Simulation summary

Calculations on As3 Fe2 Ti3 Zr1 (Amm2, No. 38) with PBEsol yield an energy of mixing from Ti4Fe2As3 and Zr4Fe2As3 in the Amm2 structure of -4.426 meV/atom, a Poisson's ratio (Hill average) of 0.288, a longitudinal speed of sound in a polycrystal of 6.162 km/s, a transverse speed of sound in a polycrystal of 3.365 km/s and an elastic Debye temperature of 457.6 K.